Simulation summary

1. La2O6SnSr [R3], R3 ordering, 40% unlike pairs: r²SCAN (remark: doubtful: a label or description may not fit the structure that was computed) relative energy vs. the R3 ordering with 71% heteroatomic pairs 7.207 meV per atom